Calculated properties

formula  system  functional  remark  transition level above valence band (+2/+1) [eV]  transition level above valence band (+1/0) [eV]  transition level above valence band (0/-1) [eV]
extra Rh atom in borophosphosilicate glass at a 3:2:14 ratio of B to P to Si  averaged over the lowest-energy site in each cell  r2SCAN+rVV10 on r2SCAN geometries  not checked against measurements; the glass is a bond-switching model  0.62  3.19  3.66